zinc blende beryllium selenide(211) slab, outermost layer a half layer of BeSe, subsurface BeSe, from the bulk band edges | r²SCAN | electron affinity: 2.76 eV
SrCaYBiO$_6$(010) slab in P-1, outermost layer O, subsurface O and SrO, from the bulk band edges | HSE06 | electron affinity: 3.52 eV
MgV2O5 in Cmcm, (001) surface, ending in O over V, from the bulk band edges | HSE06 | electron affinity: 2.59 eV
Si2BAs in I-42d, (001) surface, ending in BAs over 2 Si, from the bulk band edges | r²SCAN | electron affinity: 4.85 eV
Ga2SnTe in I-42d, (101) surface, ending in half a plane of Ga over Te, from the bulk band edges | r2SCAN+rVV10 | electron affinity: 4.20 eV
LaGaTeO$_6$(10-12) slab in P-31c, outermost layer 2 O, subsurface 2 O and GaTe, from the bulk band edges | r²SCAN | electron affinity: 3.46 eV
Ruddlesden-Popper distrontium stannate(001) slab in I4/mmm, outermost layer O, subsurface Sr, from the bulk band edges | r²SCAN | electron affinity: 1.04 eV
Ba$_2$Cd$_2$Sb$_3$(010) slab in C2/m, outermost layer Ba$_2$Cd$_2$Sb$_3$, subsurface Ba$_2$Cd$_2$Sb$_3$, from the bulk band edges | HSE06 | electron affinity: 3.09 eV